Crystal  Space group  System  Method  Remark  Result
MoS3TeW  Pmn21  -  DFT-LDA  doubtful: it includes the strain energy of another functional's geometry  ΔEf -0.83 eV/atom
AsBrCr  P3m1  -  rev-vdW-DF2  -  total magnetic moment per atom 0.68 Bohr magnetons per atom
Ge3La2Pd4Zn3  P6/mmm  -  GGA-PBEsol  -  cell volume per atom 18.0 Å³/atom
As2S8TiZn  C2  phosphorus dopant on a sulfur site (site 1 of 4), 12.5% P doping  rev-vdW-DF2  -  computed energy gap between occupied and unoccupied states 0.000 eV